{"compound": "La2AgAu3", "space_group": "Imm2", "method": "r2SCAN meta-GGA", "volume [A^3/atom]": 25.4}
{"compound": "SrLaAu2", "space_group": "Fm-3m, #225", "method": "r2SCAN meta-GGA", "average QTAIM charge of Sr [e]": 1.35, "average QTAIM charge of La [e]": 1.50, "average QTAIM charge of Au [e]": -1.42}
{"compound": "Ba4RhAgZn2", "space_group": "P-6m2", "method": "r2SCAN+rVV10", "remark": "metallic, and in good metals electrons carry most of the heat", "κe at 300 K (Wiedemann–Franz, r2SCAN) [W m⁻¹ K⁻¹]": 12, "Pugh's ratio B/G": 3.52, "longitudinal speed of sound [km/s]": 2.28, "transverse acoustic velocity [km/s]": 1.04, "average sound velocity [km/s]": 1.17, "Debye characteristic temperature [K]": 104, "minimum lattice thermal conductivity [W m⁻¹ K⁻¹]": 0.22}
{"compound": "Sc5Ni4Ru", "space_group": "P4/mmm", "method": "r2SCAN meta-GGA", "average QTAIM charge of Sc [e]": 1.48, "average QTAIM charge of Ni [e]": -1.44, "average QTAIM charge of Ru [e]": -1.66}